1. rhombohedral La3Y5S8 (R-3m), neutral sulfur vacancy (V(S)) (next to 3 La and 3 Y), 32-atom host supercell: r²SCAN+rVV10 electronic density of states near the Fermi level (within about 0.4 eV) 0.479 states/eV per atom
2. orthorhombic CsRbMgMnF6 (Pmmm): PBEsol GH 36.55 GPa, VRH-averaged elastic modulus E 93.58 GPa, ω_max(Γ) of the simulation cell 414.8 1/cm, maximum local spin moment 4.558 μB, mixing energy relative to Rb2MgMnF6 and Cs2MgMnF6 in the P4/mmm structure 1.246 meV per atom, ν (Hill average) 0.280
3. monoclinic GaB4As5 (Cm), zinc on the gallium site (Zn(Ga)), 1 in every 5 substituted: HSE06 theoretical occupied-unoccupied gap 0.000 eV
4. ScPd14Zn (P4/mmm), neutral Pd vacancy (site 3 of 5), 32-atom cell, from the pure elements: PBEsol formation energy E_f 1.6 eV